First-principles data

[PW6B95-D3(BJ)//ωB97X-D3(BJ)] bimolecular oxidative-addition reaction between RhCl(CO)₂(g) and H₂O(g) producing RhH(OH)Cl(CO)₂(g) (remark: the same calculation in ωB97M-V missed its lab check on activation energies): activation enthalpy at 298 K (from separated reactants, singlet path) = 75.7 kJ/mol